Compound	Symmetry	System	Theory	Result
(131) V5B6 surface	Cmmm, #65	-	r2SCAN+rVV10	work function φ 4.74 eV
HfNi4Pd	F-43m	(100) surface, no spin	DFT (PBEsol)	surface energy per unit area 2.57 J/m2